DFT results

Within ωB97M-V//r2SCAN+rVV10, the reaction Si* + F* + SiCl4(g) → SiCl* + SiFCl3(g) at a top Si atom (originally bonded to 3 O and 1 F) on SiO2(101) (α-cristobalite) with 4.9 F nm⁻² (1.63 nm² cell) (remark: not checked against measurements) is found to have a ligand uptake energy (negative = exothermic) of -0.02 eV.
Within HSE06-D3(BJ)//r2SCAN+rVV10, the reaction Al* + F* + HI(g) → AlI* + HF(g) at the added Al atom (originally bonded to 5 F) on AlF3/α-AlF3(01-12) with one AlF3 unit added (1.92 nm² cell) (remark: not checked against measurements) is found to have a ligand uptake energy (negative = exothermic) of 0.33 eV.
Within RPBE//r2SCAN+rVV10, the reaction Rh(hfac)* + Hhfac(g) → Rh(hfac)2* + 0.5 H2(g) at the added Rh atom (originally bonded to 3 Rh) on Rh(111) with one atom added on the surface (1.55 nm² cell) (remark: not checked against measurements; crowded by its periodic images; its electronic state is in doubt; r2SCAN+rVV10's magnetism here may be an artefact) is found to have a ligand uptake energy (negative = exothermic) of 0.10 eV.
Within rev-vdW-DF2//r2SCAN+rVV10, the reaction Al* + H(Me2amd)(g) → Al(Me2amd)* + H* (on O) (Me2amd = N,N'-dimethylacetamidinate) at a top Al atom (originally bonded to 3 O) on α-Al2O3 (0001), clean surface (1.37 nm² cell) (remark: not checked against measurements; a state may be metastable) is found to have a ligand uptake energy (negative = exothermic) of -2.29 eV.
The reaction Hf* + F* + SiH4(g) → HfH* + SiH3F(g) at a top Hf atom (originally bonded to 5 F and 1 O) on amorphous HfO2 with 6.7 F/nm² (1.19 nm² cell) was studied in r2SCAN+rVV10 (remark: not checked against measurements; one patch of a glass that a learned potential made; the surface is metastable, as it has a lower form), where its ligand uptake energy (negative = exothermic) equals 1.00 eV.
Within ωB97M-V//r2SCAN+rVV10, the reaction Zr* + F* + HCOOH(g) → Zr(HCOO)* + HF(g) at a top Zr atom (originally bonded to already come out onto the surface, 6.4 Å from its site, and has 6 F) on surface-fluorinated monoclinic ZrO2(-111) (F coverage: 18.0 atoms/nm²) (in a rebuilt form of the surface, 1.33 nm² cell) (remark: not checked against measurements; includes a rearrangement of the surface; the surface has many rebuilt forms, and lower ones may exist; the surface is metastable, as it has a lower form) is found to have a ligand uptake energy (negative = exothermic) of -0.49 eV.
The reaction In* + F* + HBr(g) → InBr* + HF(g) at a top In atom (originally bonded to 3 O and 3 F) on fluorinated bixbyite In2O3(111) with 3.4 F/nm² (1.78 nm² cell) was studied in rev-vdW-DF2//r2SCAN+rVV10 (remark: not checked against measurements), where its ligand uptake energy (negative = exothermic) equals -0.54 eV.
Within RPBE//r2SCAN+rVV10, the reaction Ga(acac)* + F* + Hacac(g) → Ga(acac)2* + HF(g) at a top Ga atom (originally bonded to 5 F) on GaF3 in the amorphous phase (1.39 nm² cell) (remark: not checked against measurements; a state may be metastable; one site of one small amorphous model) is found to have a ligand uptake energy (negative = exothermic) of 1.16 eV.
Within HSE06-D3(BJ)//r2SCAN+rVV10, the reaction HfBr2* + F* + HBr(g) → HfBr3* + HF(g) at the added Hf atom (originally bonded to 6 F) on HfF4(100) + 1 HfF4 unit (1.52 nm² cell) (remark: not checked against measurements) is found to have a ligand uptake energy (negative = exothermic) of 0.15 eV.
Within r2SCAN+rVV10, the reaction AlBr2* + F* + SiBr4(g) → AlBr3* + SiFBr3(g) at a top Al atom (originally bonded to 4 F and 2 O) on AlOF in the amorphous phase (in a rebuilt form of the surface, 1.39 nm² cell) (remark: not checked against measurements; a state may be metastable; one site of one small amorphous model) is found to have a ligand uptake energy (negative = exothermic) of 0.46 eV.
Within HSE06-D3(BJ)//r2SCAN+rVV10, the reaction Zr(OCH3)* + F* + CH3OH(g) → Zr(OCH3)2* + HF(g) at a top Zr atom (originally bonded to already come out onto the surface, 6.4 Å from its site, and has 6 F) on surface-fluorinated monoclinic ZrO2(-111) (F coverage: 18.0 atoms/nm²) (in a rebuilt form of the surface, 1.33 nm² cell) (remark: not checked against measurements; includes a rearrangement of the surface; the surface has many rebuilt forms, and lower ones may exist; the surface is metastable, as it has a lower form) is found to have a ligand uptake energy (negative = exothermic) of -0.05 eV.
Within rev-vdW-DF2//r2SCAN+rVV10, the reaction Zr(Me2amd)2* + F* + H(Me2amd)(g) → Zr(Me2amd)3* + HF(g) (Me2amd = N,N'-dimethylacetamidinate) at the added Zr atom (originally bonded to 6 F) on (100) surface of β-ZrF4 with one ZrF4 unit added (1.54 nm² cell) (remark: not checked against measurements; a state may be metastable) is found to have a ligand uptake energy (negative = exothermic) of 0.84 eV.
The reaction La(hfac)* + F* + Hhfac(g) → La(hfac)2* + HF(g) at a top La atom (originally bonded to 9 F) on LaF3(0001) (1.33 nm² cell) was studied in HSE06-D3(BJ)//r2SCAN+rVV10 (remark: not checked against measurements; a state may be metastable), where its ligand uptake energy (negative = exothermic) equals -0.01 eV.
The reaction Ti(HCOO)3* + HCOOH(g) → Ti(HCOO)4* + H* (on O) at a top Ti atom (originally bonded to 5 O) on TiO2 (rutile, P4₂/mnm, clean (110) surface) (1.15 nm² cell) was studied in r2SCAN+rVV10 (remark: not checked against measurements; a state may be metastable; sensitive to the slab's thickness), where its ligand uptake energy (negative = exothermic) equals -0.85 eV.
Within HSE06-D3(BJ)//r2SCAN+rVV10, the reaction ScBr2* + F* + SiBr4(g) → ScBr3* + SiFBr3(g) at a top Sc atom (originally bonded to 5 F) on five-coordinate site of ScF3(100) (1.62 nm² cell) (remark: not checked against measurements; a state may be metastable) is found to have a ligand uptake energy (negative = exothermic) of 0.17 eV.
The reaction Ni* + NMe3(g) → Ni(NMe3)* at a top Ni atom (originally bonded to 5 Cl) on NiCl2(10-14) (1.44 nm² cell) was studied in RPBE//r2SCAN+rVV10 (remark: not checked against measurements), where its ligand uptake energy (negative = exothermic) equals -0.29 eV.